First-principles data

SnGeSi₂O₈ (Cmmm), at a pressure of 15 GPa; GGA-PBEsol; theoretical band-gap energy: 3.20 eV
Al2SeS, sheet; r²SCAN; ionization potential (IP): 6.20 eV